formula & space group & theory & formation enthalpy [eV/atom] \\
\hline
Al3B & P-3 & DFT (r2SCAN) & 0.11 \\
AcInTeSe & I-4m2 & rev-vdW-DF2 & -1.16 \\
Sc3SiB4 & P-6m2 & DFT (r2SCAN) & -0.78 \\
TaMoO & Cmc21 & DFT (r2SCAN) & -1.41 \\
YMn2Co & R-3m & DFT (r2SCAN) & -0.04 \\
NaReSiO6 & P312 & DFT (r2SCAN) & -2.09 \\
CoNb8N9 & P-6m2 & DFT-PBEsol & -1.17 \\
YBiCoO6 & P-1 & r2SCAN+U+rVV10 & -1.83 \\